Simulation summary

crystal & case & functional & distance from the Nb centre to the nearest ligand Br atom [Å] & longest Nb–Br distance from the central atom to a ligand [Å] & smallest Br–Nb–Br bond angle [°] & maximum Br-Nb-Br angle [°] \\
\hline
gaseous NbBr5⁻ & doublet, anion of: niobium pentabromide & ωB97X-D3(BJ) & 2.456 & 2.539 & 90 & 179 \\